When RbGa3 (I-4m2) (temperature: 600 K) is calculated with r2SCAN meta-GGA, the cutoff frequency for 50% of the phonon heat transport is 35 cm⁻¹ and the cutoff frequency for 90% of the phonon heat transport is 81 cm⁻¹.
When hexagonal TlNiF3 (P63/mmc) (temperature: 300 K) is calculated with r²SCAN+U, the cutoff frequency for 50% of the phonon heat transport is 34 cm⁻¹ and the cutoff frequency for 90% of the phonon heat transport is 216 cm⁻¹.